First-principles data

Gd₃O₂NH₂ (space group R3m) was studied in PBE, where its largest local moment equals 6.79 Bohr magnetons, its saturation magnetization equals 0.00 T and its FM stabilisation energy against the most favourable competing order equals -9 meV per magnetic atom.

Sr2Ac2Fe4O11 (space group P4/mmm) was studied in r2SCAN, where its calculated bandgap energy equals 0.93 eV.

Within r2SCAN, RbCd₃PdO₅ (space group P2/m) is found to have a ρ of 7.39 g/cm^3, a signed distance to the hull of all other phases (positive above) of 104 meV per atom, a cohesive energy Ec of 3.27 eV per atom and a Fermi-level density of states of 0.00 per eV per atom.

Within HSE06, nickel oxide (NiO) (space group Fm3̄m) is found to have an E_form of -1.48 eV per atom. In experiments on it, the formation enthalpy is -240 kJ/mol (cubic, 298 K).

NaMnH₃ (space group Pm3̄m) was studied in r2SCAN, where its net magnetic moment μ equals 0.81 μB per atom.

Within PBE, A15 Nb₃Au is found to have a ρ of 11.00 g/cm^3, a signed distance to the hull of all other phases (positive above) of -2 meV per atom, a cohesive energy Ec of 6.11 eV per atom and a Fermi-level density of states of 1.76 per eV per atom.

Li3MnFe2F12 (space group P21212) was studied in r²SCAN+U, where its E_form equals -2.86 eV per atom.

Sc₄HgF₂ (space group P3̄m1) was studied in r2SCAN, where its net magnetic moment μ equals 0.00 μB per atom.

K₃As₇ (space group P3̄) was studied in PBE, where its ρ equals 2.93 g/cm^3 and its cohesive energy Ec equals 2.70 eV per atom.

Be₁₁C₄N₂ (space group Amm2) was studied in r2SCAN, where its ρ equals 2.43 g/cm^3 and its cohesive energy Ec equals 5.32 eV per atom.

Tm3ZrAl3 (space group P-6m2) was studied in a learned potential, on a structure that the potential relaxed and DFT didn't, where its mean atomic volume of the structure optimised with a machine-learned potential and not with DFT equals 21.88 Å³/atom, its MLIP formation energy (MLIP-relaxed structure, no DFT relaxation) equals -0.290 eV per atom and its MLIP energy above competing phases (MLIP-relaxed structure, no DFT relaxation) equals 116 meV per atom.

KAg₂AsO₄ (space group I4̄2m) was studied in HSE06, where its calculated bandgap energy equals 1.80 eV.

IrAl₂ (space group Fm3̄m) was studied in PBE, where its ρ equals 7.99 g/cm^3, its signed distance to the hull of all other phases (positive above) equals 96 meV per atom, its cohesive energy Ec equals 5.44 eV per atom and its Fermi-level density of states equals 0.42 per eV per atom.

Within r²SCAN+rVV10, GdThC₂Br (space group Cm) (remark: the magnetic order is undecided) is found to have a net magnetic moment μ of 0.00 μB per atom.

Within r2SCAN, Ta₄VAs₃P₂ (space group P6₃/mmc) is found to have a modulus of rigidity (G) of 116 GPa and an E-modulus of 285 GPa.

Within r²SCAN+rVV10, orthorhombic palladium disulfide (space group Pbca) is found to have a net magnetic moment μ of 0.00 μB per atom.

Y2Mg3ZrSi4 (space group Amm2) was studied in r2SCAN, where its E_form equals -0.58 eV per atom.

Within r2SCAN, HgHfF₆ (space group R3̄) is found to have an average volume per atom of 16.2 Å³/atom.

Within PBE, LaCu5S4 (space group P2/m) is found to have a net magnetic moment μ of 0.00 μB per atom.

Pd₅Ag₃Sn₂ (space group I4/m) was studied in r2SCAN, where its E_form equals -0.34 eV per atom.

BaIn2SnS6 (space group P1) was studied in r²SCAN+rVV10, where its ρ equals 4.26 g/cm^3 and its cohesive energy Ec equals 3.97 eV per atom.

Ti₃V₃BP₂ (space group P6̄2m) was studied in r2SCAN, where its ρ equals 5.28 g/cm^3, its signed distance to the hull of all other phases (positive above) equals 55 meV per atom, its cohesive energy Ec equals 5.52 eV per atom and its Fermi-level density of states equals 0.58 per eV per atom.

Within r²SCAN+rVV10, Ca₂Ge₂ICl₅ (space group P3̄m1) is found to have a ρ of 3.03 g/cm^3, a signed distance to the hull of all other phases (positive above) of 47 meV per atom, a cohesive energy Ec of 3.88 eV per atom and a Fermi-level density of states of 0.01 per eV per atom.

Li₁₁Bi₂I₅ (space group R3m) was studied in r2SCAN, where its average volume per atom equals 28.6 Å³/atom.